Calculated properties

[HSE06 with spin-orbit coupling where it matters, at 300 K] CaZrN2 (R-3m): n-type DOS effective mass md* at the HSE06 level = 0.85 mₑ
[r2SCAN] zirconium aluminum carbide (Zr₂Al₃C₄) (P6₃/mmc), Ge as a dilute alloying solute: enthalpy of solution of Ge substituting for C = 1.80 eV, enthalpy of solution of Ge substituting for C at the solubility limit = 1.87 eV, relaxation volume of Ge on the C site = 15.1 Å³
[r²SCAN0] Ba₂₄MnSi₇O₄₀ (I4̄m2) (remark: the magnetic order is undecided): largest local moment = 2.37 μ_B, μ0M = 0.03 T
[r²SCAN+rVV10] hafnium copper silicide (Hf₄CuSi₃) (Pmm2): formation enthalpy = -0.74 eV atom⁻¹
[r²SCAN+rVV10] ZnGaSbTe (R3m): bulk modulus K = 54 GPa
[r2SCAN] scandium gallium oxide (ScGaO₃) (R3̄): calculated energy band gap = 4.90 eV
[HSE06] Na2Sn2Se3 (I213): calculated energy band gap = 1.28 eV
[r2SCAN] intermetallic ScMgIn(101̄0) surface (P6̄2m): surface energy per unit area = 1.14 J m⁻²
[r2SCAN] intermetallic ScCu₁₇Ag (R3m): elastic shear modulus = 47 GPa, modulus of elasticity in tension = 126 GPa
[r²SCAN+U] thallium molybdenum fluoride (TlMoF₄) (C2/c): net spin moment = 0.00 μB per atom
[RPBE] intermetallic Mg₂AgIn(102) surface (P4/mmm) (remark: relaxed again to a volume 8% larger than its try's): adsorption energy of atomic hydrogen at the GGA-RPBE level = 0.12 eV, ΔE_CO* (RPBE) = -0.19 eV, RPBE ΔΔE_ads (H − CO) = 0.31 eV
[r2SCAN] Ca3Al8ZrO16 (Cm), no spin: atomic volume = 10.2 Å3/atom